Computed values

Calculations on Sc3Pd5 (Cmmm, #65) with DFT (r2SCAN) yield a plasma frequency ωp of 3.57 eV, an rms band velocity at the Fermi level of 4.04 ×10⁵ m/s, a product of resistivity and mean free path of 17.0 ×10⁻¹⁶ Ω m², a lowest plasma frequency ωp of 3.33 eV, a largest principal plasma frequency of 3.93 eV and a ρλ product along the best axis of 14.1 ×10⁻¹⁶ Ω m².
With DFT (r2SCAN), we obtain for AgPS3 (C2/m, #12) a theoretical min. direct gap of 1.90 eV.
Calculations on Sr2Cu4GeSi3 (P-4m2) with DFT (r2SCAN) yield a copper 3d occupation number per atom of 9.7, an occupied Cu 3d band centre relative to EF of -3.51 eV, a germanium 4s occupation number per atom of 1.6, an occupied Ge 4s band centre relative to EF of -8.50 eV, a germanium 4p occupation number per atom of 3.2 and an occupied Ge 4p band centre relative to EF of -3.27 eV.
With DFT (r2SCAN), we obtain for Ca3CrN4 (Pmn21) a mean net atomic charge of Ca from Bader analysis of 1.47 e, a mean net atomic charge of Cr from Bader analysis of 1.82 e and a mean net atomic charge of N from Bader analysis of -1.56 e.
Calculations on Ba2Pd3AuSn4 (P-4m2) with DFT (r2SCAN) yield a spectral reflectance R(λ) at 450 nm of 39 %, a spectral reflectance R(λ) at 550 nm of 62 %, a spectral reflectance R(λ) at 633 nm of 66 % and a spectral reflectance R(λ) at 650 nm of 66 %.
Calculations on Sc6As2P3Se (C2/m, #12) with DFT (r2SCAN) yield an As-site Vzz of 0.26 ×10²¹ V/m², an As quadrupolar asymmetry parameter ηQ of 0.33, an As quadrupolar coupling constant CQ (absolute value) of 1.95 MHz, an As NQR frequency ν_NQR (highest line) of 0.994 MHz, a Se-site Vzz of -1.32 ×10²¹ V/m² and a Se quadrupolar asymmetry parameter ηQ of 0.70.
With r²SCAN+rVV10, we obtain for C16H14N4O6 (C2/c, #15) a ΔE_hull of 230 meV atom⁻¹, an E_coh per atom of 5.12 eV/atom and a volumetric mass density of 1.67 g/cc.
With r²SCAN+U, we obtain for MgAlVO4 (Imma) a largest spin magnetic moment in an atom-centered sphere of 1.50 μB and a relative energy of the lowest-lying non-altermagnetic spin structure (lowest altermagnet taken as zero) of -0.1 meV per magnetic atom.